We ran r²SCAN on Sr2SbCl(10-14) surface (R-3m) and found that its γ_surf is 0.35 J m-2.
We ran an optimally tuned hybrid with spin-orbit coupling on pyrite-type PtP2 (Pa-3) and found that its computed energy band gap is 1.48 eV.
We ran r²SCAN on LaMoO4 (C2/c) and found that its ΔEf is -2.88 eV/atom.
We ran DD-r²SCANH with spin-orbit coupling on Sr(N3)2 (Fddd) and found that its smallest vertical gap relative to the band gap Eg, both from DD-r2SCANH is 0.04 eV.
When SrNd2O4 (Fd-3m) is calculated with r²SCAN, the ΔEf is -3.38 eV/atom.
When Hf5VSi4(1 2 0) surface (P4/m) is calculated with r²SCAN, the γ_surf is 2.36 J m-2.
We ran ensemble Monte Carlo (on r²SCAN's valleys corrected by HSE06) on Ag2ZnSnS4 (I-42m) and found that its average electron velocity over the first 50 nm at 100 kV/cm is 2.57 10⁷ cm/s and its v_drift (electrons, F = 100 kV/cm) is 1.17 10⁷ cm/s.
When PtCdBi (F-43m) is calculated with r²SCAN+rVV10, the V/N is 23.1 Å³ per atom.